crystal; symmetry; case; functional; remark; result
α-cristobalite SiO2(101) with 4.9 single silanols per nm²; -; "band of the antisymmetric Mo-N stretch of N bonded to two C and Mo (mixed with the symmetric N-C stretch of CH3 bonded to N; rock of CH3 bonded to N; one mode per cell) at the reacting site after the step O-Mo(NMe2)3* → O-MoH(NMe2)2* + MeN=CH2 (earlier: Mo(NMe2)4 binds at O-H and loses NMe2 as HNMe2), 1.6 nm² cell"; rev-vdW-DF2; "not checked against measurements; the product may have lower forms"; out-of-plane IR intensity per cell 1.3 km/mol
reactant complex of the gas-phase abstraction Rh(C2H4)2(acac) + Br → Rh(CH3C(O)CHC(CH2)O)(C2H4)2 + HBr; -; "doublet; acac: acetylacetonate"; ωB97X-D3(BJ); -; "ΔS with respect to the free reactants at 298 K and 1 bar -121.0 J/(mol K); length of the additional Rh-Br bond between the two reactants 2.58 Å; Mayer bond order for the additional inter-reactant Rh-Br bond 0.86; total Hirshfeld charge of the reactant 1 fragment 0.36 e; net spin population on the first reactant fragment 0.76"
bilayer of GaSe-type Ga2SSe (Se-Ga-Ga-S from the bottom) on PtSe2 midway between AbC AbbA and AbC BccB stacking; -; stacking listed bottom to top, anions in uppercase, layers strained to a common in-plane lattice constant; rev-vdW-DF2; "not checked against measurements; sensitive to the choice of valence shells"; "energy relative to AbC AbbA stacking 17.60 meV per unit cell; interlayer spacing d (between the facing atomic planes) 3.229 Å"
amorphous Ga-Zn oxide (Ga:Zn = 5:1); -; hydroxyl's O at an O vacancy holding two H (charge +2); LAK ΔSCF on r²SCAN geometries; "a learned potential made the glass; without the cell's charged background, about 0.2 eV higher per unit of positive charge"; "mean O 1s binding energy of 8 sites minus that of all O atoms in the defect-free film 1.60 eV; O 1s BE shift vs. the defect-free film's O mean (lowest of 8 sites) 0.98 eV; O 1s core-level binding energy shift relative to the O average in the defect-free film (maximum over 8 sites) 2.25 eV"
substitutional Al on an Ga site with added F near the amorphous HfO₂/amorphous InGaZnO₄ interface; -; 2.9 Å into the a-InGaZnO₄ from interface 1; HSE06; "one site in one model; a metastable level; involves a charge at which the stack's own anions bond to each other; this method missed its lab check"; Fermi level above the amorphous InGaZnO₄ VBM at which charge states +1 and 0 have equal formation energy 1.75 eV
PbZrO₃ (PZO); Pbam, No. 55; Li substitutional on Pb (Li_Pb), 4g site, ⟨d(O)⟩ = 2.50 Å over 4 neighbours, most favourable growth regime, μ_Li − μ_Li(elemental) = -2.71 eV, μ_Pb − μ_Pb(elemental) = -1.39 eV; r²SCAN with HSE06 band edges; not checked against measurements; "formation energy (charge +1, Fermi level at VBM) 1.12 eV; formation energy (charge -1, Fermi level at VBM) 2.05 eV; defect formation energy with EF halfway between the VBM and CBM 0.12 eV"
amorphous mixed oxide of indium, gallium and zinc in the atomic proportions 3:2:1; -; O atom (bonded to 1 In and 2 Ga at 1.86 to 2.09 Å), defect-free, melt-quenched sample 5; r²SCAN with semicore states; "such values missed their lab check; a learned potential made the glass"; electric quadrupole coupling constant C_Q of the O-17 nucleus 4.81 MHz
interstitial O near the interface of Al2O3 on Ga-terminated GaAs(001); -; 2.4 Å into the GaAs from interface 2, the lower cation-terminated (001) face of GaAs against Al2O3, bonded to 1 As + 1 Ga at charge 0, bonded to 4 Ga at charge -2; HSE06; "one site in one model; one charge is only metastable; its depth differs with its charge; this method missed its lab check"; "Fermi level above the amorphous Al₂O₃ VBM at which charge states 0 and -2 have equal formation energy 4.27 eV; conduction band minimum of amorphous Al₂O₃ minus the (0/-2) charge transition level 1.17 eV"
Ge(111):Cl with one Cl on every top-layer Ge atom, plus 4.8 adsorbed Cl per nm²; -; reaction HCl(g) → Cl(surface) + 1/2 H2(g), surface unit cell of 1.25 nm²; RPBE//r²SCAN+rVV10; "r2SCAN+rVV10 missed its lab check on metals; a rebuilt layer, which a real surface needn't reach"; mean differential reaction energy over the range from zero to this coverage 0.06 eV
adsorbed AlCl₃ on dmap-precovered (2.4 nm⁻²) Al/Ni-terminated NiAl(110); -; 1.64 nm² cell, dmap: 1-dimethylamino-2-propoxide; r²SCAN+rVV10//rev-vdW-DF2; "the same calculation in rev-vdW-DF2 missed its lab check on clean surfaces; the layer has a lower arrangement that the search missed"; Ead (negative = bound) -2.21 eV
bare Cu(111); -; "C atom (in a molecule with no bond to the surface; bonded to 2 H, C and Si) of intact adsorbed Si(nPr)Cl3, coverage 1.14 per nm²"; r²SCAN on r²SCAN+rVV10 geometries; at best metastable, as a reacted form is lower; "net Bader charge of the carbon atom in the ground state -0.81 e; C Bader charge (core-hole state, incl. hole charge) -1.44 e; adsorbate's uptake of Bader electrons in response to core ionisation (overstates the charge transfer) 0.33"
Ni(CO)₄_ad on the NiSi(111) facet terminated by both Ni and Si and already bearing I adatoms at an areal density of 4.3 nm⁻²; -; 1.16 nm² surface supercell; optB88-vdW//rev-vdW-DF2; the same calculation in rev-vdW-DF2 missed its lab check on clean surfaces; Ead (negative = bound) -0.52 eV
wurtzite aluminum nitride; P6₃mc, No. 186; complex of a Ti substitutional on Al and a Li substitutional on Al (Ti_Al–Li_Al), charge +1, spin 1, about C1 symmetry, nucleus: Ti with 4 N at 1.84 to 1.94 Å, part of the defect, 5.0 Å from the atom with the most spin; PBEsol on HSE06 geometries; the ground state is unsure; spin-up minus spin-down electron count in the atom's Voronoi cell 0.004 electrons
amorphous gallium zinc oxide with an atomic Ga:Zn ratio of 1:5; -; Zn atom (bonded to 4 O at 1.90 to 2.14 Å), defect-free, melt-quenched sample 6; LAK on r²SCAN geometries; "such values missed their lab check; a learned potential made the glass"; ⁶⁷Zn NMR quadrupolar coupling parameter C_Q 25.4 MHz
ordered In₀.₅Al₀.₅P; P4̄m2, No. 115; Li interstitial (Liᵢ), chemical potentials referenced to the elemental phases; rev-vdW-DF2 with HSE06 band edges; "a lower state may be missing; not checked against measurements"; "defect formation energy with EF halfway between the VBM and CBM -0.43 eV; equilibrium charge state for a mid-gap Fermi level 1 e"
alpha-aluminum oxide; R3̄c, No. 167; F substitutional on O (F_O), total spin moment of 0 μB in the +1 charge state and 1 μB in the 0 charge state; HSE06; "one charge is never the lowest (negative U); such energies were too low in their lab check"; "Franck-Condon photoionization energy for electron release from charge 0 2.60 eV; vertical PL energy, valence band hole captured by the defect at q = 0 5.51 eV"